Calculated properties

delta′-NbN (No. 194) by r²SCAN -> per cent change in a-axis length for a unit-cell volume change of 1 per cent 0.33, percent change in lattice parameter c per 1% change in volume 0.33
ZnO (No. 156) by r²SCAN -> high-frequency relative permittivity 4.46, ionic permittivity 4.74, refractive index n 2.11, birefringence Δn 0.005, sub-gap reflectivity R 0.128, electronic polarizability volume 3.02 Å³ per formula unit; vs experiment: ZnO (2H, P63mc): electronic permittivity = 3.72; ZnO (hexagonal, P63mc): size of the birefringence = 0.016 (at 589 nm); ZnO (wurtzite, P63mc): refractive index = 2.029 (one of two listed values)
monoclinic libethenite (Cu2(PO4)(OH)) by r²SCAN -> maximum phonon wavenumber 3622 cm⁻¹, ωLO,max at Γ 3622 cm⁻¹, centroid of the phonon DOS 578 cm⁻¹, Debye temperature from the mean lattice vibrational frequency 1109 K, max. phononic bandgap width 2489 cm⁻¹, ZPVE 107.5 meV atom⁻¹
Ba3GaS4Br (No. 62) by r2SCAN+rVV10 -> isochoric specific heat capacity (298 K) 0.306 kJ/(kg K)
BaYAgTe2S (No. 63), at 300 K by r2SCAN+rVV10 -> wavenumber below which modes carry 50% of the heat in a polycrystal with 100 nm grains 43 cm⁻¹, wavenumber below which modes carry 90% of the heat in a polycrystal with 100 nm grains 106 cm⁻¹
Sr2NCl (No. 166), at 300 K by r²SCAN -> median phonon group velocity (heat-carrying modes, κ_max direction) 1.8 km/s, median lifetime of heat-carrying phonons along the direction of highest thermal conductivity 5.5 ps
YFeO4 (No. 141) by r2SCAN+U -> F_vib including zero-point energy at 50 K 65 meV atom⁻¹, F_vib including zero-point energy at 100 K 64 meV atom⁻¹, F_vib including zero-point energy at 200 K 54 meV atom⁻¹, F_vib including zero-point energy at 298 K 36 meV atom⁻¹, F_vib including zero-point energy at 600 K -54 meV atom⁻¹, F_vib including zero-point energy at 1000 K -229 meV atom⁻¹
BaAg2MgV2O8 (No. 147) by r²SCAN -> static dielectric constant κ 14.6
orthorhombic Ba2SiO4 (Pnma) by r²SCAN -> fixed-lattice el-ph contribution to dE_g/dT at 300 K -1.10 meV/K, electron-phonon zero-point renormalization of the band gap (fixed lattice) -517 meV, vibrational correction to the static bandgap at 300 K without lattice expansion -720 meV
Sr2CaRhO6 (P21/c) by r²SCAN -> F_vib including zero-point energy at 50 K 57 meV atom⁻¹, F_vib including zero-point energy at 100 K 55 meV atom⁻¹, F_vib including zero-point energy at 200 K 43 meV atom⁻¹, F_vib including zero-point energy at 298 K 24 meV atom⁻¹, F_vib including zero-point energy at 600 K -74 meV atom⁻¹, F_vib including zero-point energy at 1000 K -260 meV atom⁻¹
Cu3NbSeS3 (No. 160) by r2SCAN with spin–orbit coupling -> thermoelectric power of the undoped crystal at 900 K 86 μV K⁻¹
Mg2Ge3O8 (C2/m) by r²SCAN -> RMS atomic displacement (O, a axis, 298 K) 0.071 angstrom, rms vibrational amplitude of O in the b direction at 298 K 0.065 angstrom, rms displacement of O along c at 298 K 0.070 angstrom